Formula; Space group; Functional; Result
LaAgZnAl2 intermetallic; I-4m2; r2SCAN; "imaginary part of the interband dielectric function at 3 eV 10; imaginary part of the interband dielectric function at 5 eV 8.2"
La4NiAu3 intermetallic; Pmm2; r2SCAN; "imaginary part of the interband dielectric function at 3 eV 8.0; imaginary part of the interband dielectric function at 5 eV 5.6"
Y2RuPt intermetallic; P4/mmm; r2SCAN; "imaginary part of the interband dielectric function at 0.5 eV 84; imaginary part of the interband dielectric function at 0.75 eV 60; imaginary part of the interband dielectric function at 1 eV 50; imaginary part of the interband dielectric function at 1.25 eV 33; imaginary part of the interband dielectric function at 1.5 eV 20; imaginary part of the interband dielectric function at 2 eV 16"
Ta3MoMn2 intermetallic; P4/mmm; r2SCAN; "imaginary part of the interband dielectric function at 3 eV 24; imaginary part of the interband dielectric function at 5 eV 17"
MgCuAu6 intermetallic; P4/mmm; r2SCAN; "imaginary part of the interband dielectric function at 0.5 eV 96; imaginary part of the interband dielectric function at 0.75 eV 30; imaginary part of the interband dielectric function at 1 eV 13; imaginary part of the interband dielectric function at 1.25 eV 7.5; imaginary part of the interband dielectric function at 1.5 eV 5.1; imaginary part of the interband dielectric function at 2 eV 3.3"
MgNi3Zn2 intermetallic; P4/mmm; r2SCAN; "imaginary part of the interband dielectric function at 0.5 eV 26; imaginary part of the interband dielectric function at 0.75 eV 37; imaginary part of the interband dielectric function at 1 eV 32; imaginary part of the interband dielectric function at 1.25 eV 25; imaginary part of the interband dielectric function at 1.5 eV 21; imaginary part of the interband dielectric function at 2 eV 13"
NiSn intermetallic; P63/mmc; r2SCAN; "imaginary part of the interband dielectric function at 0.5 eV 21; imaginary part of the interband dielectric function at 0.75 eV 31; imaginary part of the interband dielectric function at 1 eV 21; imaginary part of the interband dielectric function at 1.25 eV 12; imaginary part of the interband dielectric function at 1.5 eV 9.0; imaginary part of the interband dielectric function at 2 eV 15"
KYbS2 (potassium ytterbium sulfide); R-3m; r2SCAN; "imaginary part of the interband dielectric function at 3 eV 1.6; imaginary part of the interband dielectric function at 5 eV 3.7"
La2AsS; R-3m; r²SCAN+rVV10; "imaginary part of the interband dielectric function at 3 eV 5.4; imaginary part of the interband dielectric function at 5 eV 6.9"
YScAg2Ge2; P3m1; r2SCAN; "imaginary part of the interband dielectric function at 0.5 eV 6.2; imaginary part of the interband dielectric function at 0.75 eV 13; imaginary part of the interband dielectric function at 1 eV 15; imaginary part of the interband dielectric function at 1.25 eV 14; imaginary part of the interband dielectric function at 1.5 eV 19; imaginary part of the interband dielectric function at 2 eV 32"
CaNiIrP2 (calcium nickel iridium phosphide); I-4m2; r2SCAN; "imaginary part of the interband dielectric function at 0.5 eV 64; imaginary part of the interband dielectric function at 0.75 eV 45; imaginary part of the interband dielectric function at 1 eV 27; imaginary part of the interband dielectric function at 1.25 eV 16; imaginary part of the interband dielectric function at 1.5 eV 17; imaginary part of the interband dielectric function at 2 eV 13"
Sr2Ca2Ga3 intermetallic; C2/m; r2SCAN; "imaginary part of the interband dielectric function at 0.5 eV 44; imaginary part of the interband dielectric function at 0.75 eV 34; imaginary part of the interband dielectric function at 1 eV 28; imaginary part of the interband dielectric function at 1.25 eV 22; imaginary part of the interband dielectric function at 1.5 eV 18; imaginary part of the interband dielectric function at 2 eV 13"
Au2Zn7 intermetallic; P-3m1; r2SCAN; "imaginary part of the interband dielectric function at 3 eV 14; imaginary part of the interband dielectric function at 5 eV 2.2"
Sr2Ag3In intermetallic; Cm; r2SCAN; "imaginary part of the interband dielectric function at 0.5 eV 86; imaginary part of the interband dielectric function at 0.75 eV 62; imaginary part of the interband dielectric function at 1 eV 35; imaginary part of the interband dielectric function at 1.25 eV 24; imaginary part of the interband dielectric function at 1.5 eV 21; imaginary part of the interband dielectric function at 2 eV 15"
TaFe3B2 (tantalum iron boride); P6/mmm; r2SCAN; "imaginary part of the interband dielectric function at 3 eV 17; imaginary part of the interband dielectric function at 5 eV 9.5"
Zr2Zn3Al intermetallic; Fmmm; r2SCAN; "imaginary part of the interband dielectric function at 0.5 eV 32; imaginary part of the interband dielectric function at 0.75 eV 24; imaginary part of the interband dielectric function at 1 eV 26; imaginary part of the interband dielectric function at 1.25 eV 22; imaginary part of the interband dielectric function at 1.5 eV 19; imaginary part of the interband dielectric function at 2 eV 17"
Ba2Ag3Zn4Sn intermetallic; P-4m2; r2SCAN; "imaginary part of the interband dielectric function at 3 eV 6.3; imaginary part of the interband dielectric function at 5 eV 4.5"
Sr2RhAgC (strontium rhodium silver carbide); P4/mmm; r2SCAN; "imaginary part of the interband dielectric function at 0.5 eV 5.9; imaginary part of the interband dielectric function at 0.75 eV 7.8; imaginary part of the interband dielectric function at 1 eV 9.4; imaginary part of the interband dielectric function at 1.25 eV 13; imaginary part of the interband dielectric function at 1.5 eV 14; imaginary part of the interband dielectric function at 2 eV 14"
Mg4Zn3Ga4 intermetallic; P2/m; r2SCAN; "imaginary part of the interband dielectric function at 0.5 eV 83; imaginary part of the interband dielectric function at 0.75 eV 50; imaginary part of the interband dielectric function at 1 eV 37; imaginary part of the interband dielectric function at 1.25 eV 31; imaginary part of the interband dielectric function at 1.5 eV 35; imaginary part of the interband dielectric function at 2 eV 30"
HfPd5Pt6; P2/m; r2SCAN; "imaginary part of the interband dielectric function at 3 eV 12; imaginary part of the interband dielectric function at 5 eV 6.9"
PtGeSe; P21/c; r2SCAN; "imaginary part of the interband dielectric function at 0.5 eV 0.02; imaginary part of the interband dielectric function at 0.75 eV 2.4; imaginary part of the interband dielectric function at 1 eV 7.0; imaginary part of the interband dielectric function at 1.25 eV 6.4; imaginary part of the interband dielectric function at 1.5 eV 6.8; imaginary part of the interband dielectric function at 2 eV 19"
PdPt2Zn8 intermetallic; Immm; r2SCAN; "imaginary part of the interband dielectric function at 0.5 eV 77; imaginary part of the interband dielectric function at 0.75 eV 44; imaginary part of the interband dielectric function at 1 eV 33; imaginary part of the interband dielectric function at 1.25 eV 24; imaginary part of the interband dielectric function at 1.5 eV 28; imaginary part of the interband dielectric function at 2 eV 14"
Y3IrC4 (yttrium iridium carbide); Immm; r2SCAN; "imaginary part of the interband dielectric function at 3 eV 12; imaginary part of the interband dielectric function at 5 eV 7.0"
LaScSe2 (lanthanum scandium selenide); R3m; r2SCAN; "imaginary part of the interband dielectric function at 0.5 eV 40; imaginary part of the interband dielectric function at 0.75 eV 66; imaginary part of the interband dielectric function at 1 eV 36; imaginary part of the interband dielectric function at 1.25 eV 15; imaginary part of the interband dielectric function at 1.5 eV 7.7; imaginary part of the interband dielectric function at 2 eV 3.4"
ZrNb2Sn intermetallic; Cmcm; r2SCAN; "imaginary part of the interband dielectric function at 3 eV 16; imaginary part of the interband dielectric function at 5 eV 10"
Sc2IrGa intermetallic; Fm-3m; r2SCAN; "imaginary part of the interband dielectric function at 3 eV 14; imaginary part of the interband dielectric function at 5 eV 13"
ScHfRuRh; P4mm; r2SCAN; "imaginary part of the interband dielectric function at 3 eV 11; imaginary part of the interband dielectric function at 5 eV 14"
V6CrNi; Cmmm; r2SCAN; "imaginary part of the interband dielectric function at 3 eV 25; imaginary part of the interband dielectric function at 5 eV 9.8"
Li3Au3Zn2 intermetallic; Immm; r2SCAN; "imaginary part of the interband dielectric function at 3 eV 7.0; imaginary part of the interband dielectric function at 5 eV 4.1"
SrCuP2 (strontium copper phosphide); Cmcm; r2SCAN; "imaginary part of the interband dielectric function at 3 eV 8.1; imaginary part of the interband dielectric function at 5 eV 8.9"
LaCu2Sb2O4Te2; I4/mmm; r²SCAN+rVV10; "imaginary part of the interband dielectric function at 0.5 eV 8.8; imaginary part of the interband dielectric function at 0.75 eV 6.9; imaginary part of the interband dielectric function at 1 eV 18; imaginary part of the interband dielectric function at 1.25 eV 8.4; imaginary part of the interband dielectric function at 1.5 eV 5.0; imaginary part of the interband dielectric function at 2 eV 5.2"
Mg2Pt4AlSi3 (magnesium platinum aluminum silicide); P-4m2; r2SCAN; "imaginary part of the interband dielectric function at 3 eV 8.3; imaginary part of the interband dielectric function at 5 eV 7.4"